Zn3GaAl (P63mc) / r2SCAN / atomic volume: 15.3 Å3/atom